First-principles data

Ti₄C₃ [R3̄m] by rVV10 → calculated E_gap 0.0 eV
Rb₂PbSe₂O₈ [R3̄m] by DFT (PBEsol) → E_f -1.3 eV atom⁻¹
Tl₃ClBr₂ [P3̄m1] by DFT (r2SCAN) → mean atomic volume 36 Å³/atom
Sr₂Cu₂O₅ [Pbam], under uniaxial strain of +1.2% in the [100] direction by DFT (r2SCAN) → D(E) averaged from about 0.4 eV below to about 0.4 eV above E_F 0.463 states/eV per atom, elastic strain energy 0.744 meV atom⁻¹, uniaxial stress σ (positive in tension) 1.658 GPa
Kr [P6₃/mmc] by vdW-DF3-opt1 → VRH shear modulus G 2.64 GPa, Young's modulus (Voigt–Reuss–Hill average) 6.67 GPa, structural energy difference ΔE relative to the fcc phase -0.07 meV atom⁻¹, Poisson's ratio (Hill) 0.262
Ge₃Si₃C₂ [Pmm2] by DFT (r2SCAN) → lattice constant a 3.522 Å, length of lattice vector b 3.562 Å, unit cell dimension c 10.10 Å, theoretical density 4.273 g/cm³, ⟨d_NN⟩ 2.136 Å, minimum first-shell distance around Si 2.021 Å
ZrNbTi2V2Ru2 [P-4m2] by DFT (r2SCAN) → theoretical density 7.587 g/cm³, ⟨d_NN⟩ 2.729 Å, lattice constant a 4.479 Å, unit cell dimension c 6.369 Å, average nearest-neighbor distance at the 8-coordinate Nb site 2.722 Å
Hf₆NO [R3̄] by DFT (PBEsol) → D(E) averaged from about 0.4 eV below to about 0.4 eV above E_F 0.553 states/eV per atom